[DFT-PBEsol] Ag2CuIn2 (space group C2/m), +3% biaxial strain in the (010) plane, other dimensions held: density of states within about 0.2 eV of the Fermi level = 0.315 states/eV per atom, energy relative to the unstrained cell = 17.35 meV/atom, mean in-plane stress, positive in tension = 4.791 GPa
[DFT-PBEsol] HfPt7 (space group I4/mmm): density of states within about 0.2 eV of the Fermi level = 0.891 states/eV per atom
[DFT-PBEsol] PtPd4Ag3Au (space group Imm2), shear strain of +2.25% between the [001] and [100] directions: density of states within about 0.2 eV of the Fermi level = 0.564 states/eV per atom, energy relative to the unstrained cell = 2.063 meV/atom, shear stress = 1.896 GPa
[TASK] Sc3FeGa3Ge2 (space group P-62m), +2% equibiaxial strain in (10-10): density of states within about 0.2 eV of the Fermi level = 0.162 states/eV per atom
[DFT-PBEsol] W3MoSi2 (space group Fmm2), +1% uniaxial strain along [100]: density of states within about 0.2 eV of the Fermi level = 0.629 states/eV per atom, energy relative to the unstrained cell = 1.480 meV/atom, uniaxial stress, positive in tension = 3.242 GPa
[DFT (LDA)] ReMo2Se4Te2 (space group P3m1): density of states within about 0.2 eV of the Fermi level = 0.408 states/eV per atom
[HISS] beta-ZrSi (space group Cmcm), uniaxially strained by +0.75% along [100]: density of states within about 0.2 eV of the Fermi level = 0.215 states/eV per atom, mean Fermi velocity = 5.671 10⁵ m/s, energy relative to the unstrained cell = 0.521 meV/atom, uniaxial stress, positive in tension = 1.382 GPa
[AM05] SrPdAs (space group P-6m2), at the lattice parameters of BaPdAs: density of states within about 0.2 eV of the Fermi level = 0.507 states/eV per atom, mean Fermi velocity = 5.746 10⁵ m/s
[DFT-PBEsol] Nb3TaTi4 (space group P4/mmm): density of states within about 0.2 eV of the Fermi level = 1.885 states/eV per atom
[DFT-PBEsol] MoPt3Si5 (space group P3m1): density of states within about 0.2 eV of the Fermi level = 0.509 states/eV per atom, shear modulus (Hill average) = 31.33 GPa, Young's modulus (Hill average) = 88.68 GPa, elastic constant C11 = 209.8 GPa, elastic constant C12 = 152.5 GPa, elastic constant C13 = 150.9 GPa
[rVV10+SOC] Pt2TaS6 (space group C2/m): density of states within about 0.2 eV of the Fermi level = 0.573 states/eV per atom
[MN15-L] Fe3Pt2Ni5 (space group P4/mmm): density of states within about 0.2 eV of the Fermi level = 0.914 states/eV per atom, spin polarisation near the Fermi level = -67.68 %, largest spin moment on one atom = 3.147 μB